DFT results

## Ca2GeI6 in R-3m
r²SCAN+D3(BJ) results
density: 4.332 g/cm³
mean distance to the nearest neighbour: 3.088 Å
lattice constant a: 4.389 Å
lattice constant c: 63.02 Å
mean distance from the Ca site to its 6 nearest neighbours: 3.113 Å

## Mg2ZnSn3O6 in Fmm2
DFT (r2SCAN) results
density: 4.739 g/cm³
mean distance to the nearest neighbour: 2.053 Å
lattice constant a: 5.379 Å
lattice constant b: 16.14 Å
lattice constant c: 9.142 Å
mean distance from Mg to its 4 nearest neighbours: 2.015 Å